First-principles data

r2SCAN run on tetragonal Cu1 Hf1 Pd1 Si2 (I4̄m2) finished: Si 3p electron count per atom (filled states) = 3.1, occupied Si 3p band center relative to the Fermi level = -4.50 eV
r2SCAN run on monoclinic Co3 Fe5 (C2) finished: Bader volume averaged over Fe sites = 11.2 Å3, Bader volume averaged over Co sites = 11.8 Å3
r2SCAN run on Na2DyPuO6 (R3) finished: cell volume per atom = 14 Å3/atom
r2SCAN+rVV10 shifted to the HSE06 gap run on tetragonal LiUO₂(PO₄)·4H₂O (P4/n) finished: direct optical absorption onset E_onset at 1 μm⁻¹ = 5.08 eV, calculated E_onset − E_g = 0.22 eV, direct optical absorption onset E_onset at 10 μm⁻¹ = 5.25 eV, α_dir(589 nm) = 0.00 per μm, limiting efficiency of a 0.5-micrometre-thick solar cell based on the direct absorption spectrum = 0.0 %
r2SCAN+rVV10 run on monoclinic Cu1 F16 Sb2 Xe2 (P2₁/c) finished: local magnetic moment on Cu = 0.78 μB
r2SCAN+U run on hexagonal C1 O5 Pu1 Tl1 (P6₃/mmc) finished: net magnetization = 0.0 Bohr magnetons per atom
r2SCAN run on L12 CoPd₃ finished: logarithmic volume derivative of the magnetic moment = 0.27, K = 182 GPa
r2SCAN+rVV10 run on YInGeS4 (P21) finished: Bader volume averaged over Y sites = 14.7 Å3, Bader volume averaged over In sites = 28.8 Å3, Bader volume averaged over Ge sites = 12.1 Å3, Bader volume averaged over S sites = 28.9 Å3
r2SCAN run on tetragonal Cu1 Ir1 Sn4 (I4₁/amd) finished: volume-normalized absorption cross section of a small nanosphere in water (400–700 nm) = 14 μm²/μm³, volume-normalized absorption cross section of a small nanosphere in water (700–1350 nm) = 4.0 μm²/μm³
r2SCAN run on monoclinic Ag2 As1 S2 (Pc) finished: rigidity modulus = 14.1 GPa, Young modulus = 38.3 GPa, Poisson's ratio = 0.36, mass per unit volume = 5.48 g/cm³, K = 44.9 GPa, elastic anisotropy index Aᵁ = 0.33; vs experiment: density 5.61 g/cm³ (dervillite)
r2SCAN+rVV10 run on monoclinic Cs3 Pu1 Te6 Y2 (C2/m) finished: E_hull = 1 meV atom⁻¹, atomization energy per atom = 4.08 eV/atom, mass per unit volume = 5.55 g/cm³, energy of formation including the spin-orbit interaction = -1.590 eV/atom
r2SCAN run on hexagonal C1 Ir1 V2 (P6₃/mmc) finished: average net Bader charge per V atom = 1.37 e, average net Bader charge per Ir atom = -1.00 e, average net Bader charge per C atom = -1.74 e
r2SCAN+rVV10 run on C11H7BF9N3 (P21) finished: average net Bader charge per C atom = 0.59 e, average net Bader charge per H atom = 0.11 e, average net Bader charge per B atom = 2.52 e, average net Bader charge per N atom = -0.99 e, average net Bader charge per F atom = -0.75 e
r2SCAN run on tetragonal Ca1 Cu1 Ga2 Pt1 (I4̄m2) finished: average net Bader charge per Ca atom = 1.43 e, average net Bader charge per Pt atom = -1.25 e, average net Bader charge per Cu atom = -0.18 e, average net Bader charge per Ga atom = 0.00 e
r2SCAN run on rhombohedral Ba3 O6 Rh1 Sc1 (R3̄c) finished: absolute value of the nuclear quadrupole coupling constant of oxygen = 4.64 MHz, highest pure quadrupole resonance frequency of oxygen = 1.39 MHz
r2SCAN run on rhombohedral Mn1 Os3 Zr2 (R3̄m) finished: average imaginary part of the interband relative permittivity (800–2500 nm) = 57